Task: estimate the HSE06 result for AuSnSbTe₃ [P2₁/m].
Answer: computed smallest valence-to-conduction band gap at the same k-point 1.059 eV

Task: estimate the HISS+SOC result for the (112̄0) surface of Ca₂AsI [R3̄m] (slab thickness = 10.8 Å).
Answer: computed smallest valence-to-conduction band gap at the same k-point 1.940 eV

Q: What does HSE12s give for the (112̄0) surface of cesium potassium iodide Cs₂KI₃ [P3̄m1] (slab thickness = 7.9 Å)?
A: The computed smallest valence-to-conduction band gap at the same k-point is 4.160 eV.

Q: What does HISS give for the (010) surface of titanium orthosilicate [P2₁/c] (slab thickness = 8.8 Å)?
A: The computed smallest valence-to-conduction band gap at the same k-point is 4.832 eV.

Task: estimate the r2SCAN result for the (010) surface of mercury zinc telluride HgZn₂Te₃ [Imm2] (slab thickness = 13.2 Å).
Answer: computed smallest valence-to-conduction band gap at the same k-point 1.349 eV

Task: estimate the HSE06+D3(BJ) result for a two-dimensional (2D) nanosheet of ZrMo₂Se₄Te₂ [Cm] (1-layer).
Answer: computed smallest valence-to-conduction band gap at the same k-point 0.599 eV

Task: estimate the HSE06 result for the (010) surface of ordered Hg₀.₅Zn₀.₅S [Cm] (slab thickness = 9.8 Å).
Answer: computed smallest valence-to-conduction band gap at the same k-point 2.187 eV

Task: estimate the HSE12s result for the (112̄0) surface of indium sulphide [R3̄c] (slab thickness = 13.1 Å).
Answer: computed smallest valence-to-conduction band gap at the same k-point 1.453 eV
In the lab, bulk In2S3 (β, tetragonal, spinel type, I41/amd) shows a smallest direct gap of 2.03 eV.